Calculated properties

amorphous In-Zn-O with In:Zn = 1:1, O atom (neighbours Zn at 1.98 Å (which has 4 O), Zn at 1.99 Å (4 O), In at 2.12 Å (6 O), In at 2.38 Å (6 O)), sample 3, generated by quenching, no defect introduced, smeared by 1 eV, energy axis anchored to the peak position measured for ZnO
functional: r²SCAN with half a core hole
remark: such values missed their lab check; a learned potential made the glass
onset energy of the oxygen K-edge NEXAFS spectrum at the 0.25 Mb level: 531.70 eV
O K-edge XAS intensity-weighted average energy (IWAE, 528–548 eV): 538.45 eV
O K-edge NEXAFS peak position (1st of 2): 534.0 eV
absorption peak position E_peak at the O K edge (peak 2 of 2): 538.2 eV